Calculated properties

According to HSE12s, tetragonal RhNi4 [I4/mmm] has a calculated energy gap of 0.00 eV. According to PBEsol+DMFT, triclinic Fe10CoNi [P-1] has a calculated energy gap of 0.00 eV. At the LDA level, orthorhombic Ti2CuAl [Pmmm] (at a pressure of 16 GPa) shows a calculated energy gap of 0.00 eV. At the PBEsol level, monoclinic Cd4ZnSTeSe3 [C2] (+2.4% strain along the [010] axis, no transverse cell relaxation) shows a calculated energy gap of 0.45 eV. According to HSE06, trigonal Ta2TiSi3C6 [P3m1] (+1% isotropic strain within the (11-20) plane) has a calculated energy gap of 0.00 eV. At the B1WC level, monoclinic CrMn2Cl6 [C2/m] shows a calculated energy gap of 2.43 eV. According to HSE06, orthorhombic Mg2AgAuSe4 [Cmmm] has a calculated energy gap of 0.46 eV. At the r2SCAN level, tetragonal MoCr7 [I4/mmm] (at a pressure of 6 GPa) shows a calculated energy gap of 0.00 eV. At the LDA level, a sheet of SnS2 (+1% biaxial strain in its plane) shows a calculated energy gap of 1.52 eV. At the BEEF-vdW level, CO2-III [Cmce] shows a calculated energy gap of 6.44 eV. According to PBEsol, trigonal Mo4Co3Pt3 [P3m1] has a calculated energy gap of 0.00 eV. At the HSE06 level, Zn4Si3GeO12 [P-1] (at 2.5 GPa) shows a calculated energy gap of 5.42 eV.